Simulation summary

Within DFT (PBE), LiSc$_4$Sn$_3$ (space group P-6c2, hexagonal) is found to have a volume of 23 Å³ per atom.
KReBr$_4$Cl$_2$ (space group C2/c, monoclinic) was studied in DFT (r2SCAN), where its volume equals 29 Å³ per atom.
Mg$_2$Ag (space group Imma, orthorhombic) was studied in DFT (r2SCAN), where its volume equals 19 Å³ per atom.
Tl$_4$TaS$_4$I (space group P6$_3$, hexagonal) was studied in r2SCAN+rVV10, where its volume equals 32 Å³ per atom.